Calculated properties

Crystal; Space group; Theory; Result
strontium metaniobate; P63/mcm; r2SCAN; "basal-plane hole effective mass 4.8 m₀; m*h,∥c 1.8 m₀"
Pb2CaSrBr8; P2/m; r2SCAN+rVV10; "effective mass of holes at 13° to the ab-plane normal 0.73 m₀; mh* (13° from a) 1.8 m₀; hole effective mass along b 5.7 m₀"
TlNa3At4; Cmmm; r2SCAN+rVV10; "effective mass of holes in the a direction 0.59 m₀; m*h,∥c 1.4 m₀; hole effective mass along b 6.8 m₀"
Bi4B4O14; P-1; r2SCAN; "hole effective mass along a direction 14° from [11−1] 1.8 m₀; effective mass of holes at 25° to the bc-plane normal 4.7 m₀; hole effective mass along a direction 10° from [011] 11 m₀"
Bi2(SO4)3; C2/c; r2SCAN; "hole effective mass along b 1.4 m₀; mh* (7° from a) 2.1 m₀; effective mass of holes at 7° to the ab-plane normal 6.0 m₀"
Cu2MoO5; C2/m; r2SCAN; "hole effective mass along b 3.0 m₀; effective mass of holes in the a direction 6.2 m₀; effective mass of holes along c* 9.6 m₀"
NbFr2OCl5; I4mm; r2SCAN+rVV10; "basal-plane hole effective mass 2.9 m₀; m*h,∥c 3.9 m₀"
Ca3P6O6N8; P-3; r2SCAN; "basal-plane hole effective mass 1.1 m₀; m*h,∥c 48 m₀"
ThCaNa2F8; I-4m2; r2SCAN; "basal-plane hole effective mass 4.8 m₀; m*h,∥c 2.9 m₀"
VTiY2O6; P21/c; r2SCAN+U; "hole effective mass along b 3.2 m₀; mh at 3° to [001] 8.8 m₀; effective mass of holes at 3° to the bc-plane normal 9.3 m₀"
Na2KAt3; I4/mmm; r2SCAN+rVV10; "basal-plane hole effective mass 1.9 m₀; m*h,∥c 2.0 m₀"
PdCs2I2Cl2; Pmm2; r2SCAN+rVV10; "effective mass of holes in the a direction 1.8 m₀; hole effective mass along b 5.0 m₀; m*h,∥c 10 m₀"
C16H20N2O6; P-1; r2SCAN+rVV10; "effective mass of holes at 10° to the bc-plane normal 3.6 m₀; hole mass mh at 21° off the b-axis 16 m₀"
GdBiO2Br2; P4mm; r2SCAN+rVV10; "basal-plane hole effective mass 1.2 m₀; m*h,∥c 7.7 m₀"
InCr3Se3; P63/m; r2SCAN; "basal-plane hole effective mass 22 m₀; m*h,∥c 2.5 m₀"
UZnPbO5; C2/c; r2SCAN; "hole effective mass along b 3.2 m₀; mh* (7° from a) 3.3 m₀; effective mass of holes at 7° to the ab-plane normal 11 m₀"